Simulation summary

When Ba4TeSI2 (P2/m, no. 10) is calculated with optB88-vdW, the density of states within about 0.2 eV of the Fermi energy is 0.529 states/eV per atom.

When SrMgZrPt2 (I-4m2, no. 119) is calculated with DFT-r2SCAN, the density of states within about 0.2 eV of the Fermi energy is 0.727 states/eV per atom.

We ran DFT (LDA) on TaS2 (R-3m) and found that its density of states within about 0.2 eV of the Fermi energy is 0.478 states/eV per atom and its mean Fermi velocity ⟨v_F⟩ is 5.419 10⁵ m/s.

We ran OFR2 on Y4O (Pm-3m, no. 221) and found that its density of states within about 0.2 eV of the Fermi energy is 1.244 states/eV per atom.

We ran OFR2 on MgScCu2 (Fm-3m) (-2% biaxial strain in the (111) plane) and found that its density of states within about 0.2 eV of the Fermi energy is 0.643 states/eV per atom, its mean Fermi velocity ⟨v_F⟩ is 5.121 10⁵ m/s, its strain energy per atom is 8.746 meV per atom and its mean biaxial stress (tension positive) is -4.061 GPa.

When Si2CGe (Pmm2, no. 25) (uniaxial strain ∥ [010]: -1.5%) is calculated with DFT (LDA), the density of states within about 0.2 eV of the Fermi energy is 0.148 states/eV per atom.

We ran DFT-HSE06 on MgZnAl (F-43m, no. 216) and found that its density of states within about 0.2 eV of the Fermi energy is 0.304 states/eV per atom, its mean Fermi velocity ⟨v_F⟩ is 11.49 10⁵ m/s, its G_Hill is 32.47 GPa, its Young's modulus E in the Hill approximation is 81.53 GPa, its c11 is 92.43 GPa and its c12 is 37.11 GPa.

We ran DFT-r2SCAN on CdSnS2 (Amm2, no. 38) and found that its density of states within about 0.2 eV of the Fermi energy is 0.157 states/eV per atom and its mean Fermi velocity ⟨v_F⟩ is 3.838 10⁵ m/s.

We ran DFT (LDA) on MoAs2 (C2/m, no. 12) (starting from the C2/m structure) and found that its density of states within about 0.2 eV of the Fermi energy is 0.373 states/eV per atom.

We ran DFT-r2SCAN on CuGeP2 (I-42d, no. 122) ((001)-plane biaxial strain: -1%) and found that its density of states within about 0.2 eV of the Fermi energy is 0.484 states/eV per atom, its strain energy per atom is 1.188 meV per atom and its mean biaxial stress (tension positive) is -1.022 GPa.

We ran r²SCAN+rVV10 on HfIr2Si2 (I4/mmm, no. 139) and found that its density of states within about 0.2 eV of the Fermi energy is 0.294 states/eV per atom.

When LaScS2 (R3m, no. 160) is calculated with DFT-PBEsol, the density of states within about 0.2 eV of the Fermi energy is 0.361 states/eV per atom, the G_Hill is 53.31 GPa, the Young's modulus E in the Hill approximation is 134.2 GPa, the c11 is 143.8 GPa, the c12 is 49.80 GPa and the c13 is 72.75 GPa.

We ran DFT-PBEsol on SrRu2GeAs (I4mm) and found that its density of states within about 0.2 eV of the Fermi energy is 0.506 states/eV per atom, its G_Hill is 62.42 GPa, its Young's modulus E in the Hill approximation is 154.5 GPa, its c11 is 205.8 GPa, its c12 is 80.56 GPa and its c13 is 58.18 GPa.

When BaLaCuS4 (I4mm) is calculated with DFT-r2SCAN, the density of states within about 0.2 eV of the Fermi energy is 0.354 states/eV per atom.

We ran WC on Ti2WAl (P4/mmm) and found that its density of states within about 0.2 eV of the Fermi energy is 0.606 states/eV per atom and its mean Fermi velocity ⟨v_F⟩ is 3.876 10⁵ m/s.

When Mg2Sc2Cu (I4/mmm) (-1.5% uniaxial strain along [100]) is calculated with r²SCAN+rVV10, the density of states within about 0.2 eV of the Fermi energy is 0.665 states/eV per atom.

When L12 Co3Pt is calculated with DFT-r2SCAN, the density of states within about 0.2 eV of the Fermi energy is 0.681 states/eV per atom, the mean Fermi velocity ⟨v_F⟩ is 4.158 10⁵ m/s, the spin polarization near the Fermi level is -73.69 % and the maximum atom-resolved spin moment is 2.080 Bohr magnetons.

When TaRh (P4/mmm, no. 123) is calculated with HSE12, the density of states within about 0.2 eV of the Fermi energy is 0.598 states/eV per atom and the mean Fermi velocity ⟨v_F⟩ is 7.573 10⁵ m/s.

When NiAs-type AlAs (P63/mmc, no. 194) is calculated with SCAN, the density of states within about 0.2 eV of the Fermi energy is 0.155 states/eV per atom and the mean Fermi velocity ⟨v_F⟩ is 7.434 10⁵ m/s.

When Ru (Pm-3n, no. 223) is calculated with DFT-HSE06, the density of states within about 0.2 eV of the Fermi energy is 0.707 states/eV per atom.

We ran optB86b-vdW on Ca4Pd4ZnAg (C2/m, no. 12) and found that its density of states within about 0.2 eV of the Fermi energy is 0.390 states/eV per atom.

When YNiGa2 (R-3m, no. 166) is calculated with DFT (LDA), the density of states within about 0.2 eV of the Fermi energy is 0.550 states/eV per atom and the mean Fermi velocity ⟨v_F⟩ is 4.488 10⁵ m/s.

When TaSiP2 (Amm2) is calculated with BEEF-vdW, the density of states within about 0.2 eV of the Fermi energy is 0.416 states/eV per atom and the mean Fermi velocity ⟨v_F⟩ is 4.207 10⁵ m/s.

When SnCN2 (P63/mmc, no. 194) is calculated with vdW-DF-cx, the density of states within about 0.2 eV of the Fermi energy is 0.048 states/eV per atom.

When Nb (Fddd, no. 70) is calculated with TPSS, the density of states within about 0.2 eV of the Fermi energy is 1.143 states/eV per atom and the mean Fermi velocity ⟨v_F⟩ is 5.318 10⁵ m/s.

We ran DFT (LDA) on IrPd2Zn (I4/mmm) and found that its density of states within about 0.2 eV of the Fermi energy is 1.224 states/eV per atom and its mean Fermi velocity ⟨v_F⟩ is 2.076 10⁵ m/s.

When body-centered cubic Ba ((001) plane strained biaxially by +3%, remaining dimensions unchanged) is calculated with DFT (LDA), the density of states within about 0.2 eV of the Fermi energy is 1.271 states/eV per atom, the mean Fermi velocity ⟨v_F⟩ is 3.805 10⁵ m/s, the strain energy per atom is 6.792 meV per atom and the mean biaxial stress (tension positive) is 0.612 GPa.

When SrMgZnGa2 (I-4m2, no. 119) is calculated with vdW-DF-cx, the density of states within about 0.2 eV of the Fermi energy is 0.425 states/eV per atom.

When ScS (P-6m2, no. 187) is calculated with SOGGA, the density of states within about 0.2 eV of the Fermi energy is 1.305 states/eV per atom and the mean Fermi velocity ⟨v_F⟩ is 2.303 10⁵ m/s.

When Y2AgAl7 (P-4m2, no. 115) is calculated with WC, the density of states within about 0.2 eV of the Fermi energy is 0.385 states/eV per atom.

We ran SCAN+rVV10 on TaPdGe (P-6m2, no. 187) and found that its density of states within about 0.2 eV of the Fermi energy is 0.652 states/eV per atom.

We ran DFT-HSE06 on Zr2AgAuZn2 (P-6m2) and found that its density of states within about 0.2 eV of the Fermi energy is 0.545 states/eV per atom.